Simulation summary

Q: What does r²SCAN+rVV10 give for a substrate-free HfO2 film 5 cation layers thick, cut parallel to the (-111) plane of the monoclinic P21/c crystal (surface loading of 5 H2O for every 44 Å² of each face) (remark: not checked against measurements)?
A: The average cation Bader charge in cation layer 1 from the surface (averaged over both surfaces) is 2.66 e, the average cation Bader charge in cation layer 2 from the surface (averaged over both surfaces) is 2.65 e and the average cation Bader charge in cation layer 3 from the surface (averaged over both surfaces) is 2.66 e.

Q: What does r²SCAN+rVV10 give for a free-standing (011) slab of polar orthorhombic (Pca21) Hf0.5Zr0.5O2 with 3 cation layers (polar c axis, alternating Hf/Zr layers, bare surfaces named for the polarization before relaxation) (remark: not checked against measurements; the film left that phase as it relaxed, and what it became depends on the search)?
A: The avg. cation Bader charge, cation layer no. 1 from positive polar face is 2.58 e, the avg. cation Bader charge, cation layer no. 2 from positive polar face is 2.63 e and the avg. cation Bader charge, cation layer no. 3 from positive polar face is 2.58 e.

Task: estimate the r²SCAN+rVV10 result for a slab model of the tetragonal ZrO2 (110) surface (P42/nmc, free-standing, 4 cation layers) (orientation given for a 3.6 × 3.6 × 5.2 Å bulk cell, each surface carrying 2 adsorbed H2O per 26 Å²) (remark: not checked against measurements).
Answer: average cation Bader charge in cation layer 1 from the surface (averaged over both surfaces) 2.71 e and average cation Bader charge in cation layer 2 from the surface (averaged over both surfaces) 2.68 e

Q: What does r²SCAN+rVV10 give for a suspended 6-cation-layer-thick TiO2 membrane cut parallel to the (001) plane of anatase (I41/amd) (2×2 cell, with 1 × (3 O replaced by 2 N) on each face per 57 Å² cell) (remark: not checked against measurements)?
A: The average cation Bader charge in cation layer 1 from the surface (averaged over both surfaces) is 2.19 e, the average cation Bader charge in cation layer 2 from the surface (averaged over both surfaces) is 2.29 e and the average cation Bader charge in cation layer 3 from the surface (averaged over both surfaces) is 2.36 e.

Task: estimate the r²SCAN+rVV10 result for a freestanding (100)-oriented film of θ-phase Al2O3 (C2/m, 6 cation layers thick) (2×1 slab with H2O adsorbed on both sides, 1 per 33 Å² on each, indexed to a 11.8 × 2.9 × 5.6 Å cell) (remark: not checked against measurements).
Answer: average cation Bader charge in cation layer 1 from the surface (averaged over both surfaces) 2.50 e, average cation Bader charge in cation layer 2 from the surface (averaged over both surfaces) 2.51 e and average cation Bader charge in cation layer 3 from the surface (averaged over both surfaces) 2.51 e

Task: estimate the r²SCAN+rVV10 result for the 4-cation-layer rutile (P42/mnm) GeO2(110) slab in vacuum (2×1 cell of area 36 Å², 2 O on each side replaced one-for-one with NH) (remark: not checked against measurements).
Answer: average cation Bader charge in cation layer 1 from the surface (averaged over both surfaces) 2.43 e and average cation Bader charge in cation layer 2 from the surface (averaged over both surfaces) 2.59 e